Simulation summary

clean W(110) surface, reaction EtI → C2H5* + I* (EtI = iodoethane), 1.13 nm² surface unit cell by rev-vdW-DF2//r2SCAN+rVV10 (remark: r2SCAN+rVV10 missed its lab check on barriers) → ETS − EIS, with the adsorbed state as initial state (IS) 0.20 eV, ETS relative to the separated reactants -1.13 eV
a-In–Ga–Zn–O with cation ratio In:Ga:Zn = 2:3:1, Ga atom (bonded to 5 O; 2.37 Å from the defect) at interstitial H (charge +1; as a hydroxyl; nearest metals Ga at 2.4 Å, Ga at 2.7 Å, In at 2.7 Å, Zn at 2.8 Å and Ga at 2.9 Å) by LAK on r2SCAN geometries (remark: such values missed their lab check; a learned potential made the glass) → gallium-71 quadrupolar coupling C_Q 14.8 MHz
cubic NiAl [Pm-3m], Ar at a vacancy trap on the Ni sublattice by r2SCAN+rVV10 on rescaled r2SCAN geometries (remark: not checked against measurements; the small cell strains the interstitial, raising its energy) → common logarithm of the vacancy content per matrix atom that puts half of the Ar in Ar–vacancy complexes at 100 °C -59.4, common logarithm of the vacancy content per matrix atom that puts half of the Ar in Ar–vacancy complexes at 400 °C -32.8, common logarithm of the vacancy content per matrix atom that puts half of the Ar in Ar–vacancy complexes at 800 °C -20.5
the reaction CH3C(C)C(C)CH2* + O* → CH2C(C)C(C)CH2* + OH* on Ru(10-15) by rev-vdW-DF2 (remark: this method missed its lab check) → activation energy relative to the separately adsorbed reactants 1.40 eV